When In on Si's site next to interstitial C in diamond cubic Si [Fd-3m] (net spin 1 μB at charge 0 and 0 μB at charge -1) is calculated with HISS (remark: from an extrapolated curve; such barriers missed their lab check, and real ones can be far lower), the classical hole trapping barrier from configuration-coordinate potential energy curves, defect charge -1 before capture is 1.62 eV.
When dissociation of adsorbed Ru(dmbd)(CO)3 into adsorbed Ru(CH3C(CH)C(CH2)CH3)(CO)3 and adsorbed H on Ru(10-15) carrying 5.9 preadsorbed CO per nm² (1.69 nm² cell, dmbd: 2,3-dimethylbutadiene) is calculated with rev-vdW-DF2 (remark: this method missed its lab check on clean surfaces' barriers; any barrier to entering the layer is left out), the TS energy vs. gas-phase reactant is -3.64 eV.